DFT results

Crystal	System	Theory	Remark	Dopant or impurity segregation energy, bulk Mo substitutional site as zero (negative if trapped) [eV]
Mg at the [1-10] Σ11 (113) symmetric tilt grain boundary in bcc Mo	substituting for Mo 1.5 Å from the boundary plane, one solute atom per 0.99 nm²	r2SCAN meta-GGA	this method missed its lab check	0.02